Calculated properties

Within HSE06@PBE, AlInN2 [R3m, #160] is found to have a theoretical lowest direct bandgap of 1.908 eV. In the lab, Al0.5In0.5N (alloy, wurtzite, P63mc) shows an optical gap of 2.56 eV (film, sputtered on sapphire, degenerate n-type 10^20-10^21 cm-3, Burstein-Moss shifted).
Within r2SCAN, Al2RhTi [P-6m2, #187] is found to have a cell volume per atom of 15.2 Å³ per atom.
sphalerite (ZnS) (+1% strain applied along the [111] axis) was studied in GW (G0W0 from PBE), where its theoretical VBM–CBM gap equals 3.31 eV. When unstrained ZnS (sphalerite, F-43m) is measured, the band gap is 3.6 eV (at Γ).
HfNbSi [P3m1] was studied in PET-MAD-S 1.6 (machine-learned potential), where its GH equals 45.98 GPa, its modulus of elasticity (Hill average) equals 123.3 GPa, its stiffness matrix element C11 equals 181.2 GPa, its stiffness matrix element C12 equals 75.61 GPa, its stiffness matrix element C13 equals 111.1 GPa and its stiffness matrix element C33 equals 221.2 GPa.